{"compound": "CsCl-type TiOs", "method": "DFT (r2SCAN)", "net magnetization [μB per atom]": 0.00}